Computed values

[HSE06] FeLa2LiO6 [R-3] (remark: not the ground state): lattice constant a = 5.448 Å, lattice constant c = 13.05 Å, density = 6.483 g/cm³, mean distance to the nearest neighbour = 1.974 Å, shortest distance from Li to its first shell of neighbours = 2.035 Å, longest distance from Li to its first shell of neighbours = 2.035 Å
[SevenNet-0 (machine-learned potential)] TiBa2GeO6 [P4/mmm]: formation energy = -2.64 eV/atom
[HSE06+BSE] SrGeS2O8 [R-3m]: binding energy of the lowest direct exciton = 0.837 eV, energy of the lowest bright exciton = 4.561 eV, refractive index at 589 nm with excitons = 1.946
[PBEsol+DMFT] Co [P4132]: largest lasting moment of a d shell in the paramagnet = 0.805 μB, largest instantaneous moment of a d shell = 1.631 μB, mass enhancement of the quasiparticles = 2.158
[HSE06] CdSbSe2Cl [C2/m], on the lattice of CdSbS2Cl: bulk modulus = 45 GPa
[r2SCAN] ZnRu5Hf4 [P4/mmm]: formation energy = -0.71 eV/atom
[r²SCAN+D3(BJ)] AlSBr [P3m1]: energy relative to the P21/m structure = 9.05 meV/atom
[TM] AlGa5P4Sb2 [Pmm2] (remark: doubtful: it includes the strain energy of another functional's geometry): formation energy = -0.25 eV/atom
[r2SCAN] Cu3CS4 [I-42m], +0.5% uniaxial strain along [001]: mean transverse strain = -0.190 %
[rev-vdW-DF2] Fe5Pt4Ni [P4/mmm], +1.5% uniaxial strain along [001]: net magnetic moment = 1.59 μB/atom
[PBEsol] C14H24Si2 [C2/m], at 2 GPa: theoretical smallest direct gap = 4.484 eV
[r2SCAN] FeMn5C2 [Pmn21]: longest distance from C to its first shell of neighbours = 2.003 Å
[r²SCAN-L] NbAlHfN3 [P3m1]: density of states within about 0.2 eV of the Fermi level = 0.176 states/eV per atom
[WC] V [Pm-3n]: density of states within about 0.2 eV of the Fermi level = 1.390 states/eV per atom
[PBEsol] In5GaP5As [P3m1]: formation energy = -0.21 eV/atom
[PET-MAD-S 1.6+D3(BJ) (machine-learned potential)] LaYScAlO6 [R3]: volume = 12.3 Å³/atom
[PBEsol] Cd2Cu2Mg3P4 [P-3m1]: volume = 17.3 Å³/atom
[MACE-MPA-0 (machine-learned potential)] ordered SnS0.25Te0.75 [R3m], on the lattice of Ge4STe3: bulk modulus = 78 GPa
[HSE06] Ag2IrBr6 [Fm-3m], on the lattice of K2IrBr6: density of states within about 0.2 eV of the Fermi level = 0.766 states/eV per atom
[PBEsol+DMFT] Ru2Pt2PdMn2Ni [C2/m]: largest lasting moment of a d shell in the paramagnet = 3.419 μB, largest instantaneous moment of a d shell = 3.631 μB
[HSE06] CuTaNbSb3 [I212121]: theoretical band gap = 0.00 eV
[HSE06] RuHf4N4 [I4/m]: theoretical band gap = 0.00 eV
[r2SCAN] Pt5Ni7 [Cm]: density of states within about 0.4 eV of the Fermi level = 1.118 states/eV per atom, spin polarisation near the Fermi level = -59.59 %, largest spin moment on one atom = 0.913 μB
[TASK] Mg6SeS2Te3 [P31m], +1% biaxial strain in the (0001) plane (remark: doubtful): hole mass (harmonic mean over directions) = 0.607 m_e